Simulation summary

According to RPBE, Hf-doped Σ5 (001) twist grain boundary in fcc Cu (one solute per 0.64 nm² of boundary area) (remark: only its sign in r2SCAN was checked against measurements; may depend strongly on the coverage) has a Rice-Wang strengthening energy per solute atom (positive = strengthening, negative = embrittling), solute in its most stable site on either fracture surface of 0.49 eV.